First-principles data

DFT (LDA) gives L12 trinickel aluminide (remark: doubtful: the run may have ended in a false, metastable or unconverged electronic or spin state) a total magnetic moment per atom of 0.0 Bohr magnetons per atom. As measured, it has a saturation moment per atom of 0.0575 μB (L12). MN15-L predicts that Cs2NaCrI6 (P-3m1) has a total magnetic moment per atom of 0.3 Bohr magnetons per atom. DFT-r2SCAN predicts that CoPt2Ni5 (No. 65) (fixed CoFe2Ni5 cell) has a total magnetic moment per atom of 0.8 Bohr magnetons per atom. WC predicts that Ca2Co3Cd (No. 166) (↑↑ spin arrangement) has a total magnetic moment per atom of 0.6 Bohr magnetons per atom. DFT-PBEsol gives ZnNi5 (R32) a total magnetic moment per atom of 0.3 Bohr magnetons per atom. DFT-HSE06 predicts that Pt5Ni2 (No. 139) (remark: doubtful: the run may have ended in a false, metastable or unconverged electronic or spin state) has a total magnetic moment per atom of 0.6 Bohr magnetons per atom. vdW-DF-C09 gives Sr3MgFe2O9 (No. 164) ((0001) plane strained biaxially by -1.5%) a total magnetic moment per atom of 0.0 Bohr magnetons per atom. MVS gives Co3Ag2Cu2 (No. 8) (P = 15 GPa) a total magnetic moment per atom of 0.8 Bohr magnetons per atom. MVS gives CuAl2-type iron distannide ([100], [001] shear strain component = +3%) a total magnetic moment per atom of 0.6 Bohr magnetons per atom. r2SCAN+rVV10 predicts that MnIrO4 (No. 10) ((100) plane strained biaxially by -1%) (remark: doubtful) has a total magnetic moment per atom of 0.3 Bohr magnetons per atom. r2SCAN+rVV10 predicts that Ti3Co2Cu2 (No. 139) (P = 12 GPa) has a total magnetic moment per atom of 0.2 Bohr magnetons per atom. DFT (LDA) gives Pd6NiBi (No. 123) (uniaxial strain ε = -1% along [001]) a total magnetic moment per atom of 0.1 Bohr magnetons per atom.